Computed values

- triclinic Nb6O (P-1): r²SCAN formation energy -0.61 eV per atom
- tetragonal Li2CuPS4 (I-4), substitutional Ni impurity at the Cu site: r2SCAN, against HSE06's band edges donor CTL below the CB minimum 2.28 eV, acceptor ionization energy ΔEA from the valence band edge 2.24 eV, deepest defect transition level, from the nearer of the VBM and CBM 1.10 eV, acceptor-related emission peak energy 1.95 eV, classical barrier for nonradiative carrier capture 3.19 eV
- rhombohedral Mo2Au2CO2 (R-3m): r²SCAN calculated density 11.56 g/cm^3, cohesive energy (E_coh) 5.38 eV per atom, total density of states (TDOS) at EF 0.166 per eV per atom
- Ca4InBi (Pmc21): r2SCAN+rVV10 net magnetization 0.00 Bohr magnetons per atom
- trigonal NiOs9Cu6Zn2H2 (P3m1): r²SCAN incompressibility 238 GPa
- Co4Ni4PtAl (Cmmm), (151) surface: r²SCAN γ_surf 2.07 J/m^2
- MgAl2Te4 (I-42m): r2SCAN+rVV10 mean atomic volume 31.9 Å³/atom
- tetragonal NaBa5(BO3)3Te (I4/mcm): HSE net magnetization 0.00 Bohr magnetons per atom